{"compound": "orthorhombic RbCmSiS₄", "space_group": "Pnma, orthorhombic", "method": "r2SCAN+rVV10", "mean Bader basin volume V_Bader of Rb [Å3]": 28.1, "⟨V_Bader⟩(Cm) [Å3]": 19.5, "mean Bader basin volume V_Bader of Si [Å3]": 5.3, "mean Bader basin volume V_Bader of S [Å3]": 31.2}
{"compound": "orthorhombic InNbTe₂O₈", "space_group": "Pca2₁, orthorhombic", "method": "r2SCAN shifted to the HSE06 gap", "refractive index along the a axis at 589 nm": 2.27, "RI at 589 nm (along b)": 2.16, "refractive index at 589 nm for light polarized along c": 2.23}